DFT results

Task: estimate the r²SCAN+rVV10 with HSE06 band edges result for the Al(110) [Fm-3m]/TlBr(110) [Pm-3m] interface (remark: this method failed a lab check: a barrier's change between two metals on one substrate).
Answer: ΦBn -0.210 eV and ΦBp 2.06 eV

Q: What does r²SCAN+rVV10 with HSE06 band edges give for the Zr(10-10) [P63/mmc]/MgGeN2(100) [Pna21] interface (remark: this method failed a lab check: a barrier's change between two metals on one substrate)?
A: The ΦBn is 1.58 eV and the ΦBp is 2.58 eV.

Q: What does HSE06 + spin-orbit coupling give for the Cd0.25Zn0.75O/ZnO heterojunction grown on ZnO(0001)?
A: The barrier height for electrons going from Cd0.25Zn0.75O to ZnO is 0.550 eV, the calculated bandgap of Cd0.25Zn0.75O is 1.86 eV and the calculated bandgap of ZnO is 2.47 eV.

Q: What does r²SCAN+rVV10 with HSE06 band edges give for ZnS(110) [F-43m] grown on CuCl(110) [F-43m]?
A: The barrier height for holes going from ZnS to CuCl is -0.918 eV and the barrier height for electrons going from CuCl to ZnS is 0.122 eV.

Q: What does a dielectric-dependent hybrid + spin-orbit coupling give for the PbZr0.5Ge0.5O3/NaSbO3 heterojunction grown on SrTiO3(001)?
A: The barrier height for holes going from PbZr0.5Ge0.5O3 to NaSbO3 is 1.64 eV, the calculated bandgap of PbZr0.5Ge0.5O3 is 3.17 eV and the calculated bandgap of NaSbO3 is 3.31 eV.

Q: What does r²SCAN+rVV10 give for CuInSe2(103) [I-42d] covered by KF(100) [Fm-3m]?
A: The work of separation is 0.264 J/m^2, the shortest nearest-neighbor distance across the interface is 2.10 Å and the potential step due to the interface dipole is -1.36 eV.

Task: estimate the r²SCAN+rVV10 result for La2NBr (space group R-3m, no. 166).
Answer: formation energy -1.73 eV atom⁻¹

Q: What does hybrid DFT (HSE06) give for Bi2GeO5 (space group Cmc21, no. 36)?
A: The n-type DOS effective mass md* at the HSE06 level is 0.68 m_e, the HSE06 conduction-band complexity factor is 1.2, the HSE06 electron effective mass along the lightest direction is 0.45 m_e, the largest principal electron effective mass (HSE06) is 1.63 m_e, the minimum vertical separation between the two lowest conduction bands near the CBM (HSE06) is 0.59 eV and the assured Fermi surface complexity factor for electrons from HSE06 is 1.2.

Task: estimate the r²SCAN+rVV10 result for SnSe2 monolayer in contact with Ag(110).
Answer: unrelaxed W_sep 1.13 J/m^2, interfacial separation d_int 2.20 Å, contact work function 4.19 eV and change in E_vac after adding the 2D layer 0.857 eV

Task: estimate the r²SCAN+rVV10 result for BaF2(111) [Fm-3m] covered by BN(0001) [P63/mmc].
Answer: work of separation 0.321 J/m^2, shortest nearest-neighbor distance across the interface 2.73 Å and potential step due to the interface dipole 0.0732 eV

Task: estimate the r²SCAN+rVV10 result for MoSe2 monolayer in contact with Pt(111).
Answer: unrelaxed W_sep 1.05 J/m^2, interfacial separation d_int 2.55 Å, contact work function 5.86 eV and change in E_vac after adding the 2D layer -1.04 eV

Q: What does r²SCAN+rVV10 give for InP(110) [F-43m] covered by PrScO3(001) [Pnma]?
A: The work of separation is 1.37 J/m^2, the shortest nearest-neighbor distance across the interface is 2.15 Å and the potential step due to the interface dipole is -1.53 eV.